DFT results

According to r2SCAN, Zn5Sc4La [P4/mmm] has a mean atomic volume of 20 A^3/atom. At the r2SCAN+rVV10 level, TlRbGeOSeS [C2/m] shows a mean atomic volume of 26 A^3/atom. According to r2SCAN, CrTa3B8 [P6/mmm] has a mean atomic volume of 9 A^3/atom. At the r2SCAN level, La5Ge3N9 [Aea2] shows a mean atomic volume of 15 A^3/atom. According to r2SCAN+U+rVV10, Cu4Ca3CsCl12 [R32] has a mean atomic volume of 29 A^3/atom. According to r2SCAN+rVV10, Pb2BaCs2Se4 [C2/m] has a mean atomic volume of 37 A^3/atom. At the r2SCAN+rVV10 level, Sn2Ag5Se7 [C2] shows a mean atomic volume of 27 A^3/atom. According to r2SCAN, GaAuSr2 [Amm2] has a mean atomic volume of 30 A^3/atom. According to r2SCAN+rVV10, Bi2La2TeSe [P4mm] has a mean atomic volume of 31 A^3/atom. According to r2SCAN, BeRbF3 [P2_12_12_1] has a mean atomic volume of 16 A^3/atom. At the r2SCAN level, Pt4TiZr2Sb4 [I-42m] shows a mean atomic volume of 23 A^3/atom. According to r2SCAN, Ru2HoP2 [I4/mmm] has a mean atomic volume of 15 A^3/atom. At the r2SCAN+U level, FePa2GeO8 [Cmmm] shows a mean atomic volume of 13 A^3/atom. According to r2SCAN, ZnCu8Ca3 [R3m] has a mean atomic volume of 16 A^3/atom. At the r2SCAN level, AgPdMg2 [Fm-3m] shows a mean atomic volume of 17 A^3/atom. At the r2SCAN+U level, Ni3O4 [C2/m] shows a mean atomic volume of 10 A^3/atom.